Computed values

second transition state in the aqueous cleavage of the Si-Sb bond of SiF3-SbH2 (a cluster model of antimony-doped silicon) by F⁻, 3 further explicit waters, etchant at 1 mol/L, associative path; at this point: Si-O forms by ωB97M-V/SMD//B3LYP-D4 => Si–Sb(leaving group) Wiberg bond index 0.86, q_IAO(central Si) 1.69 e, IAO partial charge of the leaving antimony atom 0.04 e, forming-bond Si–O Wiberg index 0.09